[LDA] SnSi2CGe2 in No. 44: lattice constant a = 3.766 angstrom, b = 11.13 angstrom, c-axis length = 5.324 angstrom, ρ = 4.943 g/cm³, ⟨dNN⟩ = 2.101 angstrom, shortest bond length from C to its first coordination sphere = 1.875 angstrom
[GGA-PBE] vanadium niobium tantalum oxide (VNb2TaO8) in No. 10, ε_biax = -0.5% in the (100) plane: spin polarization near the Fermi level = 33.92 %
[MACE-MPA-0 (machine-learned potential)] CrFeAs2 in P-3m1 (remark: doubtful: it relaxed to a cell whose proportions differ from the given one's by over 8%; without LO-TO splitting): highest optical phonon frequency at Γ = 225 cm^-1
[PET-OMAD-S (machine-learned potential)] ordered Cd0.5Hg0.5S in No. 156, ε_biax = -1.2% in the (10-10) plane: minimum optical phonon frequency ω_min at the Γ point (imaginary modes negative) = 26.43 cm^-1
[r²SCAN+rVV10] Sn3SSe5 in No. 156 (remark: doubtful: it includes the strain energy of another functional's geometry): E_f = -0.4 eV/atom
[HSE06@PBE] Si5Ge7 in No. 8, at a pressure of 1 GPa: theoretical E_gap = 0.8 eV
[GGA-PBE] ordered Ta0.5Nb0.5O2 in No. 65, at a pressure of 4 GPa: volume per atom = 12 Å³/atom
[GGA-PBEsol] ordered InP0.5As0.5 in No. 156, P3m1 atomic arrangement with 33% mixed pairs: E_f = -0.2 eV/atom
[GGA-PBEsol] RbNaH2O2 in No. 6: volume per atom = 16 Å³/atom
[SevenNet-0 (machine-learned potential)] scandium indium nitride (Sc2InN3) in No. 139, -2.25% strain applied along the [001] axis: energy relative to the unstrained structure = 5.060 meV per atom, stress along the uniaxial loading direction (positive for tension) = -6.148 GPa
[GGA-PBEsol] intermetallic Fe2Co3Ga in No. 123, (100) biaxial strain, ε∥ = +3%, ε⊥ = 0: magnetization M = 1.6 μB per atom
[AM05] Pb4SSe2Te in No. 160, ε_biax = +1% in the (0001) plane: theoretical direct band gap = 0.548 eV